aqueous-phase scission of the silicon–oxygen bond in Si(OSiH3)2(OH)-OSiH3 (a molecular model for SiO2) by HF, extra explicit waters: 3, etchant: 1 M, mechanism: associative by ωB97M-V/C-PCM//B3LYP-D4 (remark: this method missed its lab check) => free energy of activation ΔG_act (25 °C, max. rise from reactants or any prior minimum) 67.3 kJ/mol, decadic logarithm of the Eyring–Polanyi rate per bond in s⁻¹ at 25 °C with etchant at 1 mol dm⁻³ 1.0